At the DFT-r2SCAN level, a Ga atom (bonded to 4 O; 2.72 Å from the defect) at interstitial H (charge +1; as a hydroxyl; nearest metals Ga at 2.3 Å, In at 2.6 Å, Ga at 2.7 Å, In at 2.9 Å and In at 2.9 Å) in amorphous In-Ga oxide (In:Ga = 1:5) (remark: not checked against measurements; a learned potential made the glass; without the cell's charged background, about 0.2 eV higher per unit of positive charge; with the core hole its sign may differ) shows an initial-state Ga 1s binding-energy shift (relative to its element's mean in the defect-free film) of 0.46 eV and an initial-state Ga 1s binding-energy shift (relative to the same atom without the defect) of 0.10 eV.
At the DFT-r2SCAN level, a Ga atom (bonded to 4 O and 1 H; to 4 O without the defect; 1.75 Å from the defect) at an O vacancy holding two H (charge 0; as two H on metals; the missing O was bonded to 3 Ga; nearest metals Ga at 1.7 Å, Ga at 1.9 Å, Ga at 2.3 Å, Ga at 3.3 Å and Ga at 3.4 Å) in amorphous GaZnO_x (Ga/Zn = 5/1) (remark: not checked against measurements; a learned potential made the glass; with the core hole its sign may differ) shows an initial-state Ga 1s binding-energy shift (relative to its element's mean in the defect-free film) of 0.16 eV and an initial-state Ga 1s binding-energy shift (relative to the same atom without the defect) of -0.09 eV.
At the DFT-r2SCAN level, a Ga atom (bonded to 5 O; 3.53 Å from the defect) at an O vacancy with one H 2.9 Å away (charge -1; as H on metal; the missing O was bonded to 1 In and 2 Ga; the metals nearest to the vacant site are Ga at 1.4 Å, Ga at 1.6 Å, In at 2.2 Å, Ga at 2.8 Å and Ga at 3.5 Å) in non-crystalline In–Ga–Zn oxide with [In]:[Ga]:[Zn] = 2:3:1 (remark: not checked against measurements; a learned potential made the glass; metals trap two of the electrons, and in HSE06 such forms are almost never as stable as charge +1; without the cell's charged background, about 0.2 eV higher per unit of positive charge; with the core hole its sign may differ) shows an initial-state Ga 1s binding-energy shift (relative to its element's mean in the defect-free film) of 0.02 eV and an initial-state Ga 1s binding-energy shift (relative to the same atom without the defect) of -0.10 eV.
According to DFT-r2SCAN, a Ga atom (bonded to 4 O; 2.36 Å from the defect) at interstitial H (charge -1; as a hydroxyl; nearest metals Ga at 2.4 Å, In at 2.7 Å, In at 2.8 Å, Ga at 3.0 Å and Ga at 3.1 Å) in amorphous InGaO_x (In/Ga = 1/1) (remark: not checked against measurements; a learned potential made the glass; it may ionize in a larger cell; metals trap two of the electrons, and in HSE06 such forms are almost never as stable as charge +1; without the cell's charged background, about 0.2 eV higher per unit of positive charge; with the core hole its sign may differ) has an initial-state Ga 1s binding-energy shift (relative to its element's mean in the defect-free film) of 0.09 eV and an initial-state Ga 1s binding-energy shift (relative to the same atom without the defect) of 0.47 eV.
According to DFT-r2SCAN, a Ga atom (with a share of the trapped electrons; neighbours O at 1.86, 1.90, 1.91 and 2.10 Å; nearest metal In at 2.74 Å; 1.76 Å from the defect) at an O vacancy (charge 0; the missing O was bonded to 1 In and 2 Ga; nearest metals Ga at 1.8 Å, In at 1.8 Å, Ga at 2.8 Å, Ga at 3.3 Å and Zn at 3.3 Å) in non-crystalline In–Ga–Zn oxide with [In]:[Ga]:[Zn] = 1:3:2 (remark: not checked against measurements; a learned potential made the glass; with the core hole its sign may differ) has an initial-state Ga 1s binding-energy shift (relative to its element's mean in the defect-free film) of -0.10 eV and an initial-state Ga 1s binding-energy shift (relative to the same atom without the defect) of -0.12 eV.
According to DFT-r2SCAN, a Ga atom (bonded to 6 O; to 5 O without the defect; 2.70 Å from the defect) at interstitial H (charge -1; as a hydroxyl; nearest metals Ga at 2.4 Å, Ga at 2.5 Å, Ga at 2.7 Å, Ga at 3.3 Å and Ga at 3.3 Å) in amorphous Ga2O3 (a-Ga2O3) (remark: not checked against measurements; a learned potential made the glass; metals trap two of the electrons; includes a lasting rearrangement of the glass; without the cell's charged background, about 0.2 eV higher per unit of positive charge; with the core hole its sign may differ) has an initial-state Ga 1s binding-energy shift (relative to its element's mean in the defect-free film) of -0.22 eV and an initial-state Ga 1s binding-energy shift (relative to the same atom without the defect) of -0.44 eV.
According to DFT-r2SCAN, a Ga atom (bonded to 4 O; 3.72 Å from the defect) at an O vacancy (charge +2; the missing O was bonded to 1 Ga and 3 Zn; nearest metals Zn at 2.3 Å, Zn at 2.4 Å, Zn at 2.7 Å, Ga at 3.0 Å and Ga at 3.5 Å) in amorphous Ga-Zn oxide (Ga:Zn = 1:2) (remark: not checked against measurements; a learned potential made the glass; without the cell's charged background, about 0.2 eV higher per unit of positive charge; with the core hole its sign may differ) has an initial-state Ga 1s binding-energy shift (relative to its element's mean in the defect-free film) of -0.13 eV and an initial-state Ga 1s binding-energy shift (relative to the same atom without the defect) of -0.12 eV.
According to DFT-r2SCAN, a Ga atom (bonded to 5 O; 2.49 Å from the defect) at interstitial H (charge -1; as a hydroxyl; nearest metals Ga at 2.4 Å, Ga at 2.5 Å, Ga at 2.6 Å, Ga at 3.0 Å and In at 3.1 Å) in non-crystalline In–Ga–Zn oxide with [In]:[Ga]:[Zn] = 1:4:1 (remark: not checked against measurements; a learned potential made the glass; metals trap two of the electrons, and in HSE06 such forms are almost never as stable as charge +1; without the cell's charged background, about 0.2 eV higher per unit of positive charge; with the core hole its sign may differ) has an initial-state Ga 1s binding-energy shift (relative to its element's mean in the defect-free film) of -0.06 eV and an initial-state Ga 1s binding-energy shift (relative to the same atom without the defect) of 0.39 eV.